Calculated properties

According to DFT-r2SCAN, La3AsO7 (space group Cmcm, No. 63) has an electrons per atom (filled shells, As 4p) of 1.2, a band centre from the valence band top (filled shells, As 4p) of -4.64 eV, an electrons per atom (filled shells, O 2p) of 4.8 and a band centre from the valence band top (filled shells, O 2p) of -1.78 eV.
According to DFT-r2SCAN, GaMg3 (space group Pm-3m, No. 221) has an electrons per atom (filled shells, Ga 4s) of 1.7, a band centre from the Fermi level (filled shells, Ga 4s) of -6.10 eV, an electrons per atom (filled shells, Ga 4p) of 3.5 and a band centre from the Fermi level (filled shells, Ga 4p) of -2.44 eV.
According to DFT-r2SCAN, Mg4CaS5 (space group C2/m, No. 12) has an electrons per atom (filled shells, S 3p) of 5.5 and a band centre from the valence band top (filled shells, S 3p) of -1.90 eV.
At the DFT-r2SCAN level, NaCaGeO4H (space group P21, No. 4) shows an electrons per atom (filled shells, H 1s) of 0.4 and a band centre from the valence band top (filled shells, H 1s) of -5.83 eV.
At the r2SCAN+rVV10 level, Rb2FrI3 (space group P-3m1, No. 164) shows an electrons per atom (filled shells, Rb 4p) of 6.0, a band centre from the valence band top (filled shells, Rb 4p) of -9.37 eV, an electrons per atom (filled shells, I 5p) of 5.7 and a band centre from the valence band top (filled shells, I 5p) of -0.41 eV.
According to r2SCAN+rVV10, InLa4SbN (space group Cmcm, No. 63) has an electrons per atom (filled shells, In 5p) of 2.3, a band centre from the Fermi level (filled shells, In 5p) of -1.10 eV, an electrons per atom (filled shells, Sb 5s) of 1.5, a band centre from the Fermi level (filled shells, Sb 5s) of -9.35 eV, an electrons per atom (filled shells, Sb 5p) of 3.7 and a band centre from the Fermi level (filled shells, Sb 5p) of -2.61 eV.
According to DFT-r2SCAN, InCoY2C (space group P4/mmm, No. 123) has an electrons per atom (filled shells, Y 4d) of 2.1, a band centre from the Fermi level (filled shells, Y 4d) of -2.56 eV, an electrons per atom (filled shells, Co 3d) of 7.6, a band centre from the Fermi level (filled shells, Co 3d) of -3.00 eV, an electrons per atom (filled shells, In 5s) of 1.2 and a band centre from the Fermi level (filled shells, In 5s) of -6.08 eV.
At the DFT-r2SCAN level, teepleite (Na2BO4H4Cl) shows an electrons per atom (filled shells, Cl 3p) of 5.7 and a band centre from the valence band top (filled shells, Cl 3p) of -1.54 eV.